First-principles data

crystal, system, method, remark, "Hf 4f7/2 core-level binding energy (CLBE, from the surface's pre-adsorption vacuum level, aligned to one measured peak) [eV]"
hydroxylated (1̄11) surface of monoclinic HfO₂ with 2.3 terminal and 2.3 bridging OH groups per nm², "surface Hf atom (bonded to 6 O, and to Cl of the adsorbate; 1.8 Å below the adsorbate-free surface's top heavy atom; one of 2 alike) beside intact adsorbed InCl3, coverage 0.76 per nm²", HSE06 ΔSCF on r2SCAN+rVV10 geometries, "its lab check passed, but had no case like this; its calibration, in a metal, may not carry over; less sure for a transition metal in a compound", 21.42
"chlorine-passivated α-Al₂O₃(0001), 5.1 terminal Cl + 5.1 bridging OH per nm²", "Hf atom (in C9H24HfN3; bonded to 3 N, and to 2 Cl and O of the surface) of the adsorbed product of the step O-H* + Hf(NEtMe)4 → O-Hf(NEtMe)3* + HNEtMe, coverage 0.73 per nm²", PBEsol ΔSCF on r2SCAN+rVV10 geometries, "its lab check passed, but had no case like this; its calibration, in a metal, may not carry over; the product may have lower forms; less sure for a transition metal in a compound", 23.20
clean Ge(100)-p(2×2) surface with asymmetric dimers, "Hf atom (in C6H18HfN3; bonded to 2 N and 2 H, and to 2 Ge of the surface) of the adsorbed product of the step Hf(NMe2)3* → Hf(NMe2)2* + NMe2* (earlier: Hf(NMe2)4 dissociates at its bond to NMe2), coverage 0.78 per nm²", HSE06 ΔSCF on r2SCAN+rVV10 geometries, "its lab check passed, but had no case like this; its calibration, in a metal, may not carry over; the product may have lower forms; less sure, as electrons probably drifted into a level that the hole pulls down; less sure for a transition metal in a compound", 20.85